Calculated properties

hydroxylated m-HfO2(-111) with 2.3 terminal OH, 2.3 bridging OH and 2.3 H2O per nm², surface Hf atom (bonded to 6 O, and to N of the adsorbate; 1.9 Å below the adsorbate-free surface's top heavy atom) beside reacted Hf(NMe2)4 (split into C6H19HfN3 (with H from the slab, on Hf and O) and C2H7N (with H from the slab, with no bond to the surface)), 0.76 nm⁻² coverage; r2SCAN+rVV10 (remark: other products may be lower); shortest Hf–O bond 2.00 Å; longest Hf–O bond length 2.36 Å; Hf(surface)-N(adsorbate) bond distance 2.38 Å